crystal & symmetry & case & functional & mean distance from B to 3 Ga neighbours (for the defect's B, 64-site cell, one k-point) [Å] \\
\hline
zinc-blende GaAs & F-43m & B on As's site, charge 0, C3v symmetry & HSE06 at r²SCAN's lattice & 2.090 \\